{"formula": "orthorhombic MgRhP", "sg": "#62", "xc": "r2SCAN", "volume [Å^3/atom]": 15}
{"formula": "BaCaCu3", "sg": "R-3m", "xc": "r2SCAN", "volume [Å^3/atom]": 25}
{"formula": "orthorhombic HoPdCu4", "sg": "#65", "xc": "r2SCAN", "volume [Å^3/atom]": 15}
{"formula": "tetragonal KIn3S4", "sg": "#97", "xc": "r2SCAN+rVV10", "volume [Å^3/atom]": 25}
{"formula": "orthorhombic KSnCl3", "sg": "#36", "xc": "r2SCAN+rVV10", "volume [Å^3/atom]": 29}
{"formula": "monoclinic MgZrSb2O8", "sg": "#3", "xc": "r2SCAN", "volume [Å^3/atom]": 12}
{"formula": "monoclinic Lu3InTe5", "sg": "#11", "xc": "r2SCAN+rVV10", "volume [Å^3/atom]": 33}
{"formula": "LiMgHf2Ge2", "sg": "P-4m2", "xc": "PBE", "volume [Å^3/atom]": 18}